First-principles data

formula; space group; functional; remark; ΔEf [eV per atom]
ZnInGaTe4; I-4, #82; r²SCAN; -; -0.48
ZnHfO3; R3c, #161; SevenNet-l3i5 (machine-learned potential); -; -2.64
BaZrAl4SiGe3; Pm; MACE-MPA-0 (machine-learned potential); -; -0.23
HfTi3S7O; Amm2, #38; SevenNet-l3i5 (machine-learned potential); -; -1.43
L11 PtAg; -; SevenNet-0 (machine-learned potential); -; -0.03
SrGa4; I4/mmm; PET-OMat-S (machine-learned potential); -; -0.42
MoReS4; C2/m; PET-OMAD-S (machine-learned potential); doubtful: it includes the strain energy of another functional's geometry; -0.69
Ga3Al2P3As2; Cm, #8; r²SCAN; doubtful: it includes the strain energy of another functional's geometry; -0.56